{"compound": "monoclinic ZrO2", "system": "Zr-site Ru (Ru_Zr), charge +2, spin 1, about C1 symmetry, nucleus: Zr with 7 O at 2.04 to 2.27 Å, 3.45 Å from the atom with the most spin", "method": "PBEsol on HSE06 geometries", "remark": "hardly checked against measurements for such a metal; the ground state is unsure; the isotropic part lacks core polarization", "axial ⁹¹Zr hyperfine coupling b (A∥ = a + 2b) [MHz]": -1.28}